* Al8SbAs7 [F-43m], substitutional vanadium on the Al site, an ordered alloy, on the 16e site with 3 As + 1 Sb neighbours at a mean 2.49 Å: DFT-r2SCAN unpaired electrons (charge +1) 1, unpaired electrons (charge 0) 2, local moment on the V atom (charge +1, in its PAW sphere) 1.38 μB, local moment on the V atom (charge 0, in its PAW sphere) 1.99 μB
* a-GaZnO (Ga:Zn = 5:1), O atom (neighbours Ga at 1.83 Å (which has 4 O), Ga at 1.88 Å (4 O), Ga at 1.90 Å (4 O); 3.55 Å from the defect) at an O vacancy with one H 3.9 Å away (charge +1; as H on metal; the missing O was bonded to 3 Ga; the metals nearest to the vacant site are Ga at 1.8 Å, Ga at 2.1 Å, Ga at 2.4 Å, Ga at 2.9 Å and Ga at 3.2 Å): HSE06 ΔSCF on r2SCAN geometries (remark: not checked against measurements; a learned potential made the glass; without the cell's charged background, about 0.2 eV higher per unit of positive charge) core-level O 1s binding-energy shift (relative to its element's mean in the defect-free film) 0.70 eV